gaseous CF3CH2OCF2CHF2⁺, doublet, cation of: 1,1,2,2-tetrafluoroethyl 2,2,2-trifluoroethyl ether by ωB97X-D3(BJ) => zero-point energy correction 2.249 eV
Y5Si3C in P6_3/mcm, #193, DFT-r2SCAN optimised crystal structure by DFT (r2SCAN) => ballistic-limit conductance per cross-sectional area, current crossing the (0001) plane 0.385 ×10¹⁵ S/m², ballistic-limit conductance per cross-sectional area, current crossing the (10-10) plane 0.148 ×10¹⁵ S/m², ballistic-limit conductance per cross-sectional area, current crossing the (11-20) plane 0.147 ×10¹⁵ S/m², ballistic-limit conductance per cross-sectional area, current crossing the (10-11) plane 0.310 ×10¹⁵ S/m²
SiOₓ (amorphous, x = 1.75, cell formula Si40O70), reaction Si-O + H2O → Si-OH + H-O of one molecule with one Si-O bond, at one 1.64 Å bond picked for a low transition state and for a low product, with the attacked Si bonded to 3 O and 1 Si, and the leaving O to 2 Si at an angle of 139° to the bond by r²SCAN+rVV10 (remark: this method missed its lab check on reaction energies; the glass is a bond-switching model) => reaction energy relative to the gas-phase molecule and the pristine glass (negative = exothermic) -0.71 eV
regular Al-O bond near the a-Al2O3/a-In3GaZn2O8 interface, 0.0 Å into the amorphous Al2O3 from interface 1, total charge 0, reaction: among the atoms of Al-O + HF, a step that breaks Zn-O, Zn-O, O-H, O-Al and Al-O and forms Ga-O, Zn-O, Zn-O, Zn-O, O-H and Al-O by DFT (r2SCAN) (remark: one path at one site in one model; a more direct path may be much lower; may include a change elsewhere in the stack; not checked against measurements) => relative energy of the transition state (zero: separated neutral site and HF gas molecule) 0.33 eV
Si0.5Ge0.5(100)-p(2×2) (clean, buckled dimers), recoil ejection of Ge from the surface, kick 50° from the outward normal at a random open azimuth to the Ge atom, which has 2 Ge-Ge and 1 Ge-Si bonds to the surface and is outermost, 1.22 nm² cell at 0 K by r²SCAN molecular dynamics (remark: not checked against measurements) => minimum recoil energy for ejection 11.2 eV, E_th(recoil)/E_removal(frozen atoms) 2.05
amorphous 1:1:2 indium-gallium-zinc oxide, O atom (of a hydroxyl; neighbours Ga at 1.85 Å (which has 4 O), In at 2.16 Å (5 O); H at 0.990 Å; 0.99 Å from the defect) at interstitial H (charge +1; as a hydroxyl; nearest metals Ga at 2.4 Å, Ga at 2.6 Å, In at 2.8 Å, Zn at 3.1 Å and In at 3.3 Å) by HSE06 ΔSCF on r²SCAN geometries (remark: a learned potential made the glass; without the cell's charged background, about 0.2 eV higher per unit of positive charge) => O 1s core-level shift (CLS) from the mean O binding energy in the pristine film 1.69 eV
clean a-Al2O3 surface, reaction [C4H12NSi]* + MoCl5 → Cl* + [C4H12NSi]MoCl4* at a full inhibitor layer of (dimethylamino)trimethylsilane (bound by SiMe3(NMe2) → SiC4H12N* + CH3*; 0.9 per nm²), surface cell area 1.11 nm², p = 10 Pa by transition-state theory on optB88-vdW//r²SCAN+rVV10 (remark: not checked against measurements; from a constrained structure, not a true saddle; one patch of a glass that a learned potential made; the true top may be higher; with estimated vibrations) => log10[k(400 °C)/s⁻¹] for the adsorbed precursor state reacting -0.2
gaseous SnMe3(NSi2H6)⁻, doublet, anion of: (disilylamido)trimethyltin by ωB97X-D3(BJ) (remark: the ion is at best metastable) => zero-point energy correction 4.405 eV
LaPdP in P6_3/mmc, #194, DFT-r2SCAN optimised crystal structure by LAK + Boltzmann transport with a constant mean free path (remark: the same calculation in r2SCAN missed its lab check; the mean Hall coefficient's sign depends on the scattering that is assumed; so anisotropic that a polycrystal's value can lie far from the mean) => normal Hall coefficient at 295 K (low field along a, negative for n-type conduction) -17.2 ×10⁻¹⁰ m³/C, R_H (ordinary, B → 0, B ∥ c, T = 295 K, negative if electron-like) -3.13 ×10⁻¹⁰ m³/C, ordinary R_H at 295 K (low-field limit, directional average, negative if electron-like) -12.5 ×10⁻¹⁰ m³/C
Si dangling bond with mixed Ge/O/Si backbonding near the interface of a HfO2/SiO2 stack on Si0.75Ge0.25(001) pseudomorphic to Si, 0.6 Å into the Si0.75Ge0.25 from interface 1, the upper (001) face of Si0.75Ge0.25 against SiO2, total charge 0, reaction: Si• + H2 → Si-H + H by r²SCAN+rVV10 + transition-state theory with a kT/h prefactor (remark: one path at one site in one model; the released atom ends up bonded, not free; the same calculation in HSE06 missed its lab check) => lg(k_f/s⁻¹), ZPE-corrected, at 125 °C 4.1, lg(k_f/s⁻¹), ZPE-corrected, at 400 °C 7.9
non-crystalline SiO2 with 4.1 surface OH groups per square nanometer, tetrakis(dimethylamido)hafnium adsorbed on a full inhibitor layer of butyltrihydroxysilane (bound by Si(nBu)(OH)3 + H* → SiC4H11O2* + H2O; 2.8 per nm²), less one molecule per cell,, supercell area of 1.45 nm² by transition-state theory on ωB97M-V//r²SCAN+rVV10 (remark: not checked against measurements; a better pose may have been missed; one patch of a glass that a learned potential made; the slab has a lower form; with estimated vibrations) => k_B T² d ln k_des/dT for molecular desorption at 250 °C 1.14 eV, log10(k_des/s⁻¹) for molecular desorption at 150 °C 8.6, log10(k_des/s⁻¹) for molecular desorption at 250 °C 11.3, log10(k_des/s⁻¹) for molecular desorption at 350 °C 13.0
Si dangling bond with two C back-bonds and one N back-bond near the nitridated SiO2/4H-SiC(11-20) interface, 0.6 Å into the 4H-SiC from interface 1, total charge 0, reaction: Si-F + H2O → Si-OH + HF by r²SCAN + transition-state theory with a kT/h prefactor (remark: one path at one site in one model; an end point may not be fully relaxed; the reactants have a lower arrangement; not checked against measurements) => lg(k_f/s⁻¹), ZPE-corrected, at 125 °C 0.0, lg(k_f/s⁻¹), ZPE-corrected, at 400 °C 5.5
the reaction Al(CH3)Br* → AlBr* + CH3* on Mo(111) by RPBE//rev-vdW-DF2 => activation energy (E_a) relative to the adsorbed reactant state 0.34 eV
CH2C(O)CHC(O)O* → CH2C(CH)O* + CO2* on Cu(111) by optB88-vdW//rev-vdW-DF2 (remark: not checked against measurements) => Δ_rE for separately adsorbed species 0.70 eV
(21-34) twin boundary in WC-type WC by LAK + Landauer transport (remark: the same calculation in r2SCAN missed its lab check on pure metals' clean boundaries) => resistance-area product 10.0 fΩ m², average reflection probability R 67.6 %, areal Landauer conductance 0.06758 ×10¹⁵ S/m²
second intermediate in the aqueous cleavage of the Si-N bond of SiH2(NH2)-NHSiH3 (a cluster model of hydrogen-rich nitride or polysilazane) by HF2⁻, 3 further explicit waters, etchant at 1 mol/L, associative path; at this point: adduct by B3LYP-D4/C-PCM => distance between the central Si and the leaving N 1.848 Å